DFT results

Q: What does HSE06 give for gold in an interstitial position in 4H-SiC (4H polytype, charge +2, spin 1/2, about Cs symmetry, nucleus: Si with 4 C at 1.84 to 1.90 Å, 1 Au at 2.31 Å and 5 Si at 2.40 to 2.49 Å, part of the defect, 3.72 Å from the atom with the most spin) (remark: the isotropic part lacks core polarization)?
A: The ²⁹Si principal hyperfine coupling constant (smallest in magnitude) is -12.4 MHz, the ²⁹Si principal hyperfine coupling constant (intermediate in magnitude) is -12.9 MHz and the ²⁹Si HF tensor principal value Aii (largest in magnitude) is -17.4 MHz.

Task: estimate the HSE06 result for oxygen in an interstitial position adjacent to a substitutional selenium atom in diamond cubic Si (charge +1, spin 1/2, about Cs symmetry, nucleus: Si with 4 Si at 2.35 to 2.36 Å, 3.7 Å from the atom with the most spin, mean of 2 alike) (remark: probably depends on the cell's size; the isotropic part lacks core polarization).
Answer: ²⁹Si principal hyperfine coupling constant (smallest in magnitude) -18.3 MHz, ²⁹Si principal hyperfine coupling constant (intermediate in magnitude) -19.3 MHz and ²⁹Si HF tensor principal value Aii (largest in magnitude) -21.6 MHz